DFT results

HSE gives CuHf₆Te₂ (P6̄2m, No. 189) a volume of 20.7 Å³ per atom. GGA-PBEsol predicts that SnU (I4₁/amd, No. 141) has a density of states within about 0.2 eV of the Fermi level of 2.267 states/eV per atom, a mean Fermi velocity of 1.626 10⁵ m/s, a spin polarisation near the Fermi level of 57.44 %, a largest spin moment on one atom of 2.068 μB and an energy relative to the P4/mmm structure of -3.54 meV/atom. SevenNet-0 (machine-learned potential) gives CuSrSb (P4/nmm, No. 129) a volume of 25.8 Å³ per atom. vdW-DF gives Zr2PdAu3 (P4mm) a density of states within about 0.2 eV of the Fermi level of 0.478 states/eV per atom.